First-principles data

DD-PBE0 predicts that O interstitial in amorphous In-Ga-Zn-O (In:Ga:Zn = 1:1:4) (at a site where it rests at charge 0 as a peroxide ion, with O bonded to Zn at 2.03 Å, Zn at 2.10 Å, Zn at 2.11 Å, and O bonded to Zn at 1.96 Å, In at 2.26 Å) (remark: a learned potential made the glass; not checked against measurements, and a related check on crystals missed; a single hole may be bound too weakly; one site in one model) has a (−/0) thermodynamic transition level below the conduction band edge of 0.69 eV, a (2−/−) thermodynamic transition level below the conduction band edge of 1.53 eV, a (−/0) thermodynamic transition level above the valence band edge of 2.60 eV and a (2−/−) thermodynamic transition level above the valence band edge of 1.75 eV.
HSE06 (relaxed in HSE06) predicts that O interstitial in amorphous In-Ga-Zn-O (In:Ga:Zn = 1:1:2) (at a site where it rests at charge 0 as a peroxide ion, with O bonded to Ga at 2.14 Å, Zn at 2.16 Å, In at 2.22 Å, and O bonded to Ga at 1.91 Å, Zn at 2.10 Å, Zn at 2.11 Å) (remark: a learned potential made the glass; not checked against measurements, and a related check on crystals missed; the RPA puts such levels lower in energy; one site in one model) has a (2−/0) thermodynamic transition level below the conduction band edge of 0.89 eV.
HSE06 (relaxed in HSE06) predicts that chlorine substituting for oxygen in amorphous indium zinc oxide with In:Zn = 1:3 (site: O, original first shell: 3 Zn at 1.97/1.99/2.06 Å + 1 In at 2.22 Å) (remark: a learned potential made the glass; not checked against measurements; one site in one model) has a (−/+) thermodynamic transition level below the conduction band edge of -1.46 eV.
DD-PBE0 predicts that interstitial hydrogen in amorphous Ga$_{2}$O$_{3}$ (realization no. 8 of the 180-atom cell) (remark: a learned potential made the glass; not checked against measurements) has a thermodynamic transition level (+1/-1) below E$_{C}$ (most favorable site per charge state, only hydride configurations at q = -1) of 0.41 eV and an energy of the conduction band minimum relative to the (+1/-1) transition level, between each charge state's most favourable site of 0.41 eV.
r2SCAN meta-GGA predicts that the +2 charge state of the peroxide created when holes self-trap in amorphous 1:2:1 In-Ga-Zn oxide (within a few Å of an O atom contributing to the VBM, initially fourfold coordinated by Ga (1.88 Å) and Zn (1.95, 2.00, 2.08 Å)) (remark: a learned potential made the glass; not checked against measurements, and a related check on crystals missed; one site in one model; the holes would rather be in the valence band) has a (0/2+) thermodynamic transition level below the conduction band edge of 1.53 eV and a (0/2+) thermodynamic transition level above the valence band edge of -0.03 eV.
DD-PBE0 predicts that interstitial H in amorphous InGaZnO4 of low density (5.24 g/cm³) (mean over sites) (remark: a learned potential made the glass; not checked against measurements; some of its traps are shallow in r2SCAN, and may ionise in a larger cell) has a (−/+) thermodynamic transition level below the conduction band edge of 0.06 eV and an E$_{C}$ − ε(+1/-1) after any downhill hop in each charge state of 0.06 eV.
HSE06 (relaxed in HSE06) predicts that nitrogen substituting for oxygen in amorphous indium gallium oxide with In:Ga = 3:1 (O site originally coordinated by two Ga at 1.84 and 1.88 Å and one In at 2.18 Å) (remark: a learned potential made the glass; not checked against measurements, and a related check on crystals missed; the RPA puts such levels lower in energy; one site in one model) has a (−/+) thermodynamic transition level below the conduction band edge of 0.47 eV.
HSE06 hybrid DFT gives fluorine substituting for oxygen in amorphous indium zinc oxide with In:Zn = 5:1 (O site originally coordinated by three In atoms at 2.04, 2.11 and 2.15 Å) (remark: a learned potential made the glass; not checked against measurements; one site in one model; in a larger cell the conduction band may take its electrons; includes a lasting rearrangement of the glass) a (−/+) thermodynamic transition level below the conduction band edge of -1.74 eV.